compound	symmetry	method	real part of the relative permittivity at 633 nm	imaginary part of the dielectric constant at a wavelength of 633 nm
hexagonal CaPt3B	#187	DFT (r2SCAN)	-1.0	30
YScRu	I4mm	DFT (r2SCAN)	-0.30	16
monoclinic Zr4Nb3	#11	DFT (r2SCAN)	-6.9	15
trigonal TaSeS	#164	r²SCAN+rVV10	9.4	4.7